Computed values

Fm-3m ErAs(100) on Im-3m W(110), fit 3
functional: r2SCAN+rVV10
W_sep: 2.54 J/m^2
minimum interfacial distance: 2.58 Å
contact potential difference (CPD): -0.897 eV

InN(0001)A (P6_3mc) with a Tc(0001) (P6_3/mmc) overlayer
functional: r2SCAN+rVV10
remark: this method failed a lab check: work of separation
W_sep: 3.47 J/m^2

Na2Se(111) (Fm-3m) with a TiSi2(001) (Cmcm) overlayer
functional: r2SCAN+rVV10
remark: this method failed a lab check: work of separation
W_sep: 0.379 J/m^2

La0.5Bi0.5Ga0.5Y0.5O3/LaGaxY1−xO3 (x = 0.5) interface, strained to KTaO3 (001)
functional: a dielectric-dependent hybrid with spin–orbit coupling
VBO (La0.5Bi0.5Ga0.5Y0.5O3 relative to LaGa0.5Y0.5O3): 0.748 eV
computed energy gap of La0.5Bi0.5Ga0.5Y0.5O3: 3.93 eV
computed energy gap of LaGa0.5Y0.5O3: 6.77 eV

HfFe2Si2 (Pbcm), (100) surface
functional: DFT (r2SCAN)
E_surf: 2.12 J/m^2

TaN(10-10) (P-62m)/Ga2Te5(100) (I4/m) contact
functional: r2SCAN+rVV10 with HSE06 band edges
remark: this method failed a lab check: a barrier's change between two metals on one substrate
Schottky barrier to the conduction band: 0.773 eV

SnO2(100) (P4_2/mnm) with a K2PtCl4(111) (P4/mmm) overlayer
functional: r2SCAN+rVV10
W_sep: 0.403 J/m^2
minimum interfacial distance: 2.67 Å
interfacial dipole shift: -0.828 eV

Pr2O2S(0001) (P-3m1) with a TaB(111) (Cmcm) overlayer, lattice match 2
functional: r2SCAN+rVV10
minimum interfacial distance: 1.94 Å
interfacial dipole shift: 1.63 eV

Bi2Te3(0001) (R-3m) with a La(0001) (P6_3/mmc) overlayer
functional: r2SCAN+rVV10
remark: this method failed a lab check: work of separation
W_sep: 1.76 J/m^2

AlN/InxAl1−xN (x = 0.0625) interface, strained to Al0.375Ga0.625N (0001)
functional: HSE06 with spin–orbit coupling
CBO (In0.0625Al0.9375N relative to AlN): -0.431 eV
computed energy gap of AlN: 5.29 eV
computed energy gap of In0.0625Al0.9375N: 4.89 eV

Fm-3m SrSe(100) on P42/mnm GeO2(100)
functional: r2SCAN+rVV10
W_sep: 0.728 J/m^2
minimum interfacial distance: 2.43 Å
interfacial dipole shift: -2.48 eV

LiI(100) (Fm-3m) on a ThNiSn(100) (F-43m) substrate
functional: r2SCAN+rVV10 with HSE06 band edges
VBO (LiI relative to ThNiSn): -2.52 eV
CBO (LiI relative to ThNiSn): 2.21 eV